Computed values

α-cristobalite SiO2(101) with 4.9 single silanols per nm², band of the O-H stretch of OH bonded to Ru (one mode per cell) at the reacting site after the step O-Ru(C5H5)(CO)2* + H2O → O-Ru(OH)(CO)2* + CpH (earlier: RuCpEt(CO)2 binds at O-H and loses Et as C2H6), 1.6 nm² cell by DFT (PBEsol) (remark: not checked against measurements; the product may have lower forms) → IR intensity per cell with the field normal to the surface 34 km/mol